DFT results

formula  system  theory  remark  Co 2p3/2 binding energy (referenced to the Fermi level, calibrated to one measured line) [eV]
pristine cobalt (0001) substrate  surface Co atom (bonded to 9 Co, and to Al of the adsorbate; level with the adsorbate-free surface's top heavy atom; one of 3 alike) beside reacted AlMe2Cl (split into CH3Al (on Co), CH3 (on Co) and Cl (on Co)), coverage = 1.19/nm2  r2SCAN ΔSCF on r2SCAN+rVV10 geometries  its lab check passed, but had no case like this; its calibration, in a metal, may not carry over; other products may be lower; about the mean of a spin-split line  778.37